According to DFT (PBEsol), neutral H in an interstitial position (H_i) in LuScCu2O2Se2 (P4mm) (cell size N_atoms = 32) has a maximum displacement of a host atom from its unrelaxed position of 0.353 angstrom.
According to r2SCAN meta-GGA, neutral interstitial Y (Y_i) in Y2Pt3CuGa4 (P-4m2) (cell size N_atoms = 30) has a maximum displacement of a host atom from its unrelaxed position of 2.563 angstrom.
At the r2SCAN meta-GGA level, a neutral Y interstitial in YPdGa2Al4 (P4/mmm) (32-atom cell) shows a maximum displacement of a host atom from its unrelaxed position of 0.238 angstrom.
According to r2SCAN meta-GGA, neutral interstitial Fr (Fr_i) in Fr4AuCl3 (Cmmm) (cell size N_atoms = 32) has a maximum displacement of a host atom from its unrelaxed position of 0.958 angstrom.
At the r2SCAN meta-GGA level, a neutral Al vacancy defect (VAl) (site 2 of 3) in Ga2Al3N4P (R3m) (cell size N_atoms = 30) shows a maximum displacement of a host atom from its unrelaxed position of 0.656 angstrom.
According to r2SCAN meta-GGA, neutral H in an interstitial position (H_i) in Sc2Pd2Ge3 (P21/m) (cell size N_atoms = 28) has a maximum displacement of a host atom from its unrelaxed position of 0.238 angstrom.
At the DFT (PBEsol) level, neutral interstitial Te (Te_i) in ordered Hg0.2Zn0.8S0.6Te0.4 (Cm) (cell size N_atoms = 30) (remark: doubtful: the result may have an error that comes from the set-up or the analysis) shows a maximum displacement of a host atom from its unrelaxed position of 2.181 angstrom.
At the HSE06 hybrid DFT level, neutral Li in an interstitial position (Li_i) in aluminium vanadate (P2/c) (cell size N_atoms = 24) shows a maximum displacement of a host atom from its unrelaxed position of 0.200 angstrom.
At the r2SCAN meta-GGA level, neutral interstitial Ni (Ni_i) in Sc4RhNi2 (R-3m) (cell size N_atoms = 28) shows a maximum displacement of a host atom from its unrelaxed position of 0.037 angstrom.
According to r2SCAN meta-GGA, a neutral C interstitial in SnSi7C8 (C2) (48-atom cell) has a maximum displacement of a host atom from its unrelaxed position of 0.575 angstrom.
According to r2SCAN meta-GGA, neutral interstitial O (O_i) in Y3PO3 (P-1) (cell size N_atoms = 28) has a maximum displacement of a host atom from its unrelaxed position of 0.694 angstrom.
According to r2SCAN meta-GGA, a neutral C interstitial in ZrCr6P4 (P-6m2) (33-atom cell) has a maximum displacement of a host atom from its unrelaxed position of 0.218 angstrom.
At the r2SCAN meta-GGA level, neutral N in an interstitial position (N_i) in Ag3In (C2/m) (cell size N_atoms = 32) shows a maximum displacement of a host atom from its unrelaxed position of 0.199 angstrom.
According to r2SCAN meta-GGA, a neutral Ca interstitial in CaScIn6 (P4/mmm) (32-atom cell) has a maximum displacement of a host atom from its unrelaxed position of 3.129 angstrom.
According to r2SCAN meta-GGA, a neutral Ge interstitial in SnGeSi6 (P3m1) (32-atom cell) has a maximum displacement of a host atom from its unrelaxed position of 0.160 angstrom.
According to r2SCAN meta-GGA, neutral interstitial Na (Na_i) in NaSr4B3N6 (Im-3m) (cell size N_atoms = 28) has a maximum displacement of a host atom from its unrelaxed position of 0.338 angstrom.
According to HSE06 hybrid DFT, neutral interstitial Zn (Zn_i) in Zn6S5Se (C222) (cell size N_atoms = 24) has a maximum displacement of a host atom from its unrelaxed position of 1.263 angstrom.
At the r2SCAN meta-GGA level, neutral interstitial K (K_i) in potassium indium tungstate (P-3m1) (cell size N_atoms = 36) shows a maximum displacement of a host atom from its unrelaxed position of 0.149 angstrom.
According to r2SCAN+D3(BJ), neutral H in an interstitial position (H_i) in ZrPtSe2Te2 (P-3m1) (cell size N_atoms = 24) has a maximum displacement of a host atom from its unrelaxed position of 0.289 angstrom.
At the r2SCAN meta-GGA level, neutral interstitial Sc (Sc_i) in NaScPb2O6 (R3) (cell size N_atoms = 30) shows a maximum displacement of a host atom from its unrelaxed position of 0.699 angstrom.
At the r2SCAN meta-GGA level, neutral interstitial F (F_i) in RaWF6 (R-3m) (cell size N_atoms = 24) shows a maximum displacement of a host atom from its unrelaxed position of 0.749 angstrom.
According to r2SCAN meta-GGA, neutral O in an interstitial position (O_i) in Rb2As3 (Fmmm) (cell size N_atoms = 30) has a maximum displacement of a host atom from its unrelaxed position of 0.330 angstrom.
According to r2SCAN meta-GGA, neutral interstitial Ca (Ca_i) in Ca5Si2Bi (Fmmm) (cell size N_atoms = 32) has a maximum displacement of a host atom from its unrelaxed position of 0.595 angstrom.
At the r2SCAN meta-GGA level, neutral interstitial Y (Y_i) in YB (R-3m) (cell size N_atoms = 28) shows a maximum displacement of a host atom from its unrelaxed position of 0.177 angstrom.
At the r2SCAN meta-GGA level, a neutral N interstitial in Sr2Cu3Al6 (P31m) (33-atom cell) shows a maximum displacement of a host atom from its unrelaxed position of 0.189 angstrom.
According to r2SCAN meta-GGA, a neutral In-on-Ga antisite (InGa) in ordered In1.5Ga0.5NAs (Cm) (cell size N_atoms = 48) has a maximum displacement of a host atom from its unrelaxed position of 0.190 angstrom.
At the r2SCAN meta-GGA level, a neutral H interstitial in Hf2NbAl (Cmcm) (32-atom cell) shows a maximum displacement of a host atom from its unrelaxed position of 0.069 angstrom.
At the r2SCAN meta-GGA level, a neutral N interstitial in LaRh2PtB (P4/mmm) (30-atom cell) shows a maximum displacement of a host atom from its unrelaxed position of 0.488 angstrom.
According to r2SCAN meta-GGA, a neutral Si vacancy (site 6 of 8) in Si8Ge3Sn5 (P1) (32-atom cell) has a maximum displacement of a host atom from its unrelaxed position of 2.140 angstrom.
At the r2SCAN meta-GGA level, neutral Cu in an interstitial position (Cu_i) in ordered ZnS0.5Se0.5 (Pmc21) (cell size N_atoms = 32) shows a maximum displacement of a host atom from its unrelaxed position of 0.219 angstrom.
At the r2SCAN meta-GGA level, a neutral P vacancy defect (VP) in BeSnPAs (Cc) (cell size N_atoms = 32) shows a maximum displacement of a host atom from its unrelaxed position of 0.505 angstrom.
At the r2SCAN meta-GGA level, neutral interstitial Zr (Zr_i) in ZrVSi2O7 (C2) (cell size N_atoms = 33) shows a maximum displacement of a host atom from its unrelaxed position of 2.077 angstrom.